DFT results

tetragonal Pd5LaP in P4/mmm, point defect Ba_La, 1 out of 4 by HSE06 => density of states N(E) averaged over approximately EF ± 0.4 eV 0.285 states/eV per atom
CaZrGeO5 in P-1, Ti substituting for Zr (site 2 of 2), 1 in 4 by evGW0@PBEsol => calculated widest gap in the density of states around EF 6.361 eV, calculated energy gap between occupied and unoccupied states 6.361 eV
monoclinic Ti3Zr2O5 in C2/m by MACE-MPA-0 (machine-learned potential) => bulk modulus B 167 GPa
trigonal MoNb2CN2 in P3m1 by HSE06 => density of states N(E) averaged over approximately EF ± 0.4 eV 0.122 states/eV per atom